Q: What does HSE06-D3(BJ)//r2SCAN+rVV10 give for the ligand transfer F* + Zn(C2H5)2 → C2H5* + ZnF(C2H5), which hands C2H5 to a top Al atom (originally bonded to 4 F and 2 O) on amorphous form of AlOF (1.39 nm^2 surface supercell) (remark: not checked against measurements; one site of one small amorphous model; the ligand ends on another atom; the starting site has a lower form)?
A: The reaction energy from the separated reactants to the separated products is 1.12 eV and the energy to desorb the gaseous product is 1.25 eV.

Q: What does RPBE//rev-vdW-DF2 give for NH₂N* → NH₂* + N* on Pt(111) (remark: not checked against measurements)?
A: The reaction energy with each species adsorbed separately is -0.38 eV.

Task: estimate the rev-vdW-DF2 result for the conversion of adsorbed N₂H₄ to adsorbed NH₂NH plus adsorbed hydrogen on Ru(0001) covered beforehand by 1.3 hfac per nm² (1.59 nm² cell, hfac: hexafluoroacetylacetonate) (remark: not checked against measurements).
Answer: reaction energy with each species adsorbed separately -0.41 eV

Q: What does r2SCAN+rVV10 give for the reaction O-SiH2I* + OH → O-SiH2(OH)* + I (ligand's substitution by a radical; following O-H* + SiH2I2 → O-SiH2I* + HI; the grafted Si is bonded to one O of the surface) on α-cristobalite SiO2(101) with 4.9 single silanols per nm² (1.63 nm² cell) (remark: not checked against measurements; the products apart lie too high, without the free I atom's spin-orbit coupling)?
A: The reaction energy from separated reactants to separated products is -2.07 eV and the desorption energy of the volatile product is 0.24 eV.

Task: estimate the RPBE//rev-vdW-DF2 result for the reaction SiH4* → SiH3* + H* on Si-terminated Mo3Si(110) precovered with 17.7 Si per nm² (1.35 nm² cell) (remark: not checked against measurements; the surface itself rearranges; the layer rearranges into a lower form than its reference; the search may have missed a lower arrangement of the layer).
Answer: reaction energy with each species adsorbed separately -0.65 eV

Task: estimate the r2SCAN+rVV10 result for the reaction TiCl3* → TiCl2* + Cl* (further dissociation; following TiCl4 → TiCl3* + Cl*; the grafted Ti is bonded to two O of the surface) on bare wz-ZnO(101̄0) surface (periodic surface cell, 1.34 nm²) (remark: not checked against measurements).
Answer: reaction energy (ΔE_rxn) -0.64 eV and E_rxn to the product, at the best site located -0.99 eV

Q: What does RPBE//r2SCAN+rVV10 give for the reaction O-H* + O-SiCl3* → (O)2SiCl2* + HCl (later ligand exchange; following O-H* + SiCl4 → O-SiCl3* + HCl; the grafted Si is bonded to two O and one OH of the surface) on hydroxylated monoclinic HfO2(001), with 7.6 bridging OH per nm² (1.06 nm² cell) (remark: not checked against measurements)?
A: The energy of reaction including desorption of the gaseous product is -0.23 eV, the E_adsorbed products − E_reactants, before desorption is -0.13 eV and the energy of desorption of the volatile reaction product is -0.10 eV.

Q: What does RPBE//r2SCAN+rVV10 give for the etch step (*N)SiF3 + CF4(g) → *N(CF3) + SiF4(g) (CF4 breaking the last Si-N back bond; once the site has reacted with 2 HF) on Si₃N₄ (amorphous, surface F: 4.3 nm⁻², surface NH: 4.3 nm⁻²) (Si site, reactant r(Si-F) = 1.57, 1.58, 1.58 Å and r(Si-N) = 1.67 Å, rupture of the 1.67 Å bond, A_cell = 1.16 nm²) (remark: not checked against measurements; its edge-sharing tetrahedra may be unusually reactive; one patch of a glass that a learned potential made; one site of one small amorphous model; the surface is metastable, as it has a lower form)?
A: The reaction energy from separated reactants to separated products is -0.64 eV, the E(adsorbed products) − E(separated reactants) is -0.45 eV and the E_des of the gaseous product is -0.19 eV.

Task: estimate the optB88-vdW//rev-vdW-DF2 result for CH₃OH(ads) → CH₂OH(ads) + H(ads) on Mo(321) at a (CH₃)₃CN precoverage of 3.0 nm⁻² (cell cross-section 1.67 nm^2) (remark: not checked against measurements; the layer has a lower arrangement that the search missed; the search may have missed a lower arrangement of the layer).
Answer: reaction energy with each species adsorbed separately -0.70 eV

Task: estimate the RPBE//rev-vdW-DF2 result for SiCl₂CH₃(ads) → SiClCH₃(ads) + Cl(ads) on tetragonal MoSi₂(110) (Mo/Si termination) (remark: not checked against measurements).
Answer: reaction energy with each species adsorbed separately -0.33 eV

Task: estimate the rev-vdW-DF2 result for the reaction AlH(MeCp)* → AlH* + (MeCp)* on Al-terminated D023-ZrAl3(110) (remark: this method puts whole depositions too far uphill).
Answer: reaction energy with each species adsorbed separately 0.24 eV

Q: What does rev-vdW-DF2 give for the reaction SiH3CH3* → CH3* + SiH3* on Ni/Si-terminated NiSi(111) precovered with 1.9 Me-amd per nm² (1.54 nm² cell, Me-amd: N,N'-dimethylacetamidinate) (remark: not checked against measurements; the layer rearranges into a higher form than its reference, and a lower one may exist; the search may have missed a lower arrangement of the layer)?
A: The reaction energy with each species adsorbed separately is -0.70 eV.

Task: estimate the RPBE//rev-vdW-DF2 result for the reaction C2H2* + O* → CHC* + OH* on Ir(100) (remark: not checked against measurements).
Answer: reaction energy with each species adsorbed separately 0.19 eV

Task: estimate the RPBE//r2SCAN+rVV10 result for the reaction SiHCl* → SiCl* + H* (decomposition of an adsorbed fragment; the group's H moves to a surface Ge atom that is bonded to its site) bridging neighbouring atoms of two dimers in one row (Si and Si) on otherwise clean pseudomorphic Si₀.₅Ge₀.₅(001)-2×1 on Si (−2.0% in-plane strain) (periodic surface cell, 2.36 nm²) (remark: not checked against measurements; one random arrangement of the alloy; the reference surface relaxed to a lower form).
Answer: reaction energy (ΔE_rxn) 0.20 eV and E_rxn to the product, at the best site located 0.08 eV

Task: estimate the r2SCAN+rVV10//rev-vdW-DF2 result for the surface reaction Me-amd(ads) + HCOOH(ads) → HMe-amd(ads) + HCOO(ads) on Co(0001) (HMe-amd: N,N'-dimethylacetamidine, Me-amd: N,N'-dimethylacetamidinate) (remark: not checked against measurements).
Answer: reaction energy with each species adsorbed separately -0.44 eV

Task: estimate the optB88-vdW//rev-vdW-DF2 result for the surface reaction Hf(NH₂)Br₂(ads) → Hf(HBr)(NH)Br(ads) on HfN(100) with Hf/N termination (remark: this method puts whole depositions too far uphill).
Answer: reaction energy with each species adsorbed separately 2.23 eV